crystal, space group, system, functional, remark, ideal tensile strength (first maximum of the true stress) [GPa], engineering tensile strain at peak stress [%]
hexagonal gallium(III) nitride, P6₃mc, "wurtzite phase, tensile loading in the [0001] direction under 4 GPa constant confining pressure, remaining stresses relaxed, stress and strain measured from the hydrostatically compressed state", DFT-PBEsol, not checked against measurements, 38.6, 15